Calculated properties

formula & symmetry & case & theory & total magnetic moment per atom [μB/atom] \\
\hline
Mn3 Ta2 V1 & No. 194 & - & DFT-PBEsol & 0.27 \\
Co2NiAl & I-4m2 & - & DFT-r2SCAN & 0.80 \\
Ca3 Fe1 N3(001) surface & No. 63 & film thickness 5.0 Å & MS1 & 0.43 \\
Co1 Ga1 Mn1 Pt1 & - & (110) slab, around 8 angstroms thick, outermost cobalt swapped out for nickel & DFT-r2SCAN & 1.25 \\
F2 Mn1 O1(010) surface & No. 14 & film thickness 9.8 Å & DFT-PBEsol & 1.00 \\
hexagonal samaria & No. 164 & - & DFT-HSE06 & 2.00 \\
CoNi2Al2 & - & (10-11) film, about 9 Å thick (on the ordered crystal's own axes), with In for the outermost Al & DFT-HSE06 & 0.45 \\
alpha-TeVO4(001) surface & - & film thickness 12.1 Å & HSE12 & 0.17 \\
XA-type Fe2CoSi(110) surface & - & film thickness 7.8 Å & HISS & 1.75 \\
chromium mononitride(11-20) surface & No. 194 & film thickness 5.3 Å & DFT (LDA) & 0.16 \\
Fe3 Mn3 Ni1 Pt1 & No. 99 & - & DFT-PBEsol & 0.69 \\
Al3 Mn1 Ni2(110) surface & No. 123 & film thickness 4.0 Å & DFT-PBEsol & 0.54 \\